Computed values

compound & system & method & remark & out-of-plane polar off-centering of cations relative to anions in cation plane 13 [angstrom] & out-of-plane polar off-centering of cations relative to anions in cation plane 14 [angstrom] & out-of-plane polar off-centering of cations relative to anions in cation plane 15 [angstrom] & out-of-plane polar off-centering of cations relative to anions in cation plane 16 [angstrom] & out-of-plane polar off-centering of cations relative to anions in cation plane 17 [angstrom] \\
\hline
a shorted capacitor of tetragonal (P4mm) PbZr0.5Ti0.5O3 (001) between Cr(001) electrodes & 17 cation planes thick, ending in (Zr,Ti)O2, ordered alloy, bcc Cr strained to fit the film, abrupt single-domain model, planes counted from the interface that the polarization points away from & r2SCAN+rVV10 & not checked against measurements & 0.34 & 0.46 & 0.34 & 0.48 & 0.22 \\